Computed values

Compound	Space group	System	Method	Remark	Result
alpha-GaN	-	Be_{i}–Mn_{Ga} center, charge +1, spin 5/2, about Cs symmetry, nucleus: N with 1 Be at 1.66 Å, 3 Ga at 1.98 to 2.06 Å and 1 Mn at 2.18 Å, 2.18 Å from the atom with the most spin, mean of 2 alike	r2SCAN on HSE06 geometries	-	quadrupole coupling eQVzz/h of ¹⁴N -1.11 MHz; net spin on the atom (in its Voronoi cell) 0.074 electrons
thermal atomic layer deposition of TiN from TiI4 followed by NH3 on the mixed N/Ti-terminated TiN(100) surface	-	doses: 10 Pa for 2 s then 100 Pa for 10 s, with 5 s purges	a mean-field microkinetic model on RPBE//rev-vdW-DF2 (worse than guessing on published processes)	this model missed its lab check; the model lacks some of a nitride's states, so a lack of growth may be false; no growth of TiN; that may be false, as this functional puts deposition too far uphill	net N growth per cycle (400 °C) 0.00 atoms/nm²; net Ti growth per cycle (400 °C) 0.00 atoms/nm²
HfZrO4	Pc	F on O's site next to Ti on Hf's site, polar orthorhombic phase, Hf and Zr in alternate (001) planes, charge +2, spin 1/2, on the O site with 1 Hf and 2 Zr at a mean 2.11 Å, about C1 symmetry, nucleus: F with 2 Zr at 2.11 to 2.24 Å and 1 Ti at 2.44 Å, part of the defect, 2.75 Å from the atom with the most spin	r2SCAN on HSE06 geometries	-	net spin on the atom (in its Voronoi cell) -0.002 electrons
shorted Zn0.67Mg0.33O thin-film capacitor (wurtzite structure, (0001) orientation) with TiB2(0001) electrodes terminated by boron	-	8 cation planes thick, ordered alloy with zigzag chains of the rarer cation, AlB2-type TiB2 strained to fit the film, abrupt single-domain model, planes counted from the interface that the polarization points away from	r2SCAN+rVV10	not checked against measurements; the electrode is strained by up to 7.3%; an electrode reconstructed	density of states at the Fermi level in cation plane 7 0.0067 per eV per cation; density of states at the Fermi level in cation plane 8 0.029 per eV per cation
m-HfO2	-	V_{O}–Si_{Hf} center, on the O site with 3 Hf neighbours at a mean 2.08 Å, net spin 0 μB at charge -2 and 1 μB at charge -3, in a metastable form at charge -3	DFT-r2SCAN	a lower electronic state was found; it has rearranged away from the named sites; one charge is never the lowest (negative U); such values missed their lab check	relaxation energy (charge -2, from the geometry of charge -3) 0.99 eV; Huang Rhys factor (charge -2, from the geometry of charge -3) 41; effective phonon energy (charge -2, along the -2/-3 configuration coordinate) 19 meV; effective phonon energy (charge -3, along the -2/-3 configuration coordinate) 19 meV
bond scission in SiHI2* yielding SiI2* + H* on Si-terminated Mo3Si(110) after adsorption of an additional 11.8 Si atoms nm⁻²	-	1.35 nm² cell	harmonic transition-state theory on RPBE//rev-vdW-DF2	the surface itself rearranges; an adsorbed state may be short-lived	log10 of the backward rate constant in s⁻¹ (300 °C, per site at unit coverages) 5.2
adsorbate-free RuAl(110)	-	ordered monolayer of the alcohol C12H26O (R-OH → RO* + ½ H2, R = dodecyl), 5.32 molecules per nm², 2 per cell	rev-vdW-DF2	r2SCAN+rVV10's magnetism here may be an artefact	number of gauche bonds in the tails 0 per cell; mean number of bonds to the surface 3 per molecule; mean bond length from the molecule's O to the surface's Al 1.98 Å; mean bond length from the molecule's O to the surface's Ru 2.46 Å
non-crystalline In-Zn oxide of metal composition In:Zn = 1:3	-	Zn atom (bonded to 5 O; 3.14 Å from the defect) at an O vacancy holding two H (charge 0; as two H on metals; the missing O was bonded to 1 In and 3 Zn; nearest metals In at 2.0 Å, Zn at 2.1 Å, Zn at 2.1 Å, Zn at 2.3 Å and In at 3.3 Å)	DFT-r2SCAN	not checked against measurements; a learned potential made the glass; with the core hole its sign may differ	initial-state Zn 1s binding-energy shift (relative to its element's mean in the defect-free film) -0.13 eV; initial-state Zn 1s binding-energy shift (relative to the same atom without the defect) 0.01 eV
Al(CH3)Cl(ads) → AlCl(ads) + CH3(ads) on Al/Cu-terminated θ CuAl2(101)	-	-	optB88-vdW//rev-vdW-DF2	this method puts whole depositions too far uphill	reaction energy (each species adsorbed separately) 0.16 eV
Mg on Ga's site with added H near the interface of pseudomorphic Al0.25Ga0.75N on GaN(0001)	-	3.7 Å into the GaN from interface 1, the Ga face, (0001), of GaN against Al0.25Ga0.75N	DFT-HSE06	one site in one model; not checked against measurements	passivation reaction energy (negative if exothermic) exchanging atoms with H2 molecules (Fermi level at mid-gap of GaN) -0.06 eV
Al3Ni2	P-3m1	vacancy-mediated vanadium diffusion, on Ni's site, paired with a vacancy of Ni	PBEsol on r2SCAN geometries	not checked against measurements; an upper bound; activation energies built on it missed their lab check	migration barrier (within the (001) plane) 2.48 eV; upper bound on the migration barrier (in all three dimensions) 3.35 eV; top of the highest hop in which the guest moves (above the lowest guest-vacancy pair) 1.87 eV
F on N's site with added H near the interface of Al2O3 on GaN(0001)	-	6.2 Å into the GaN from interface 1, the Ga face, (0001), of GaN against Al2O3	DFT-r2SCAN	one site in one model; its depth differs with its charge; not checked against measurements	binding energy (positive if bound) relative to a free H atom (charge +2 before and after) 0.00 eV